In$_{2}$Al$_{5}$Sb$_{4}$As$_{3}$ [R3m, No. 160] (under 2 GPa) was studied in HSE06, where its a-axis lattice constant equals 4.256 Å, its lattice constant c equals 72.86 Å, its density ρ equals 4.690 g cm⁻³, its mean nearest-neighbour distance equals 2.541 Å, its shortest bond length from Sb to its first coordination sphere equals 2.620 Å and its longest Sb bond length in the first coordination shell equals 2.793 Å.

Within HSE06, Ag2ZnSiS4 [Pc] (-3% uniaxial strain along [001]) is found to have an a-axis lattice constant of 6.415 Å, a unit-cell parameter b of 6.675 Å, a lattice constant c of 9.900 Å, a density ρ of 4.333 g cm⁻³, a mean nearest-neighbour distance of 2.261 Å and a shortest bond length from Ag to its first coordination sphere of 2.532 Å. Experimentally, unstrained Ag2ZnSiS4 (monoclinic, Pc) has a density of 4.366 g/cm³ (calculated from X-ray cell).

Within r²SCAN+rVV10, SnTe [Pnma] (-2% biaxial strain in the (100) plane) is found to have an a-axis lattice constant of 12.31 Å, a unit-cell parameter b of 4.332 Å, a lattice constant c of 4.674 Å, a density ρ of 6.563 g cm⁻³, a mean nearest-neighbour distance of 2.952 Å and a shortest bond length from Te to its first coordination sphere of 2.952 Å. Measurements on unstrained SnTe (rock salt, Fm-3m) find a density of 6410 kg/m³ (300 K).

Within r²SCAN, Ga$_{2}$SSe$_{2}$ [Imm2, No. 44] (+1% (001) biaxial strain) is found to have an a-axis lattice constant of 3.872 Å, a unit-cell parameter b of 11.51 Å, a lattice constant c of 5.503 Å, a density ρ of 4.462 g cm⁻³, a mean nearest-neighbour distance of 2.307 Å and a shortest bond length from S to its first coordination sphere of 2.216 Å.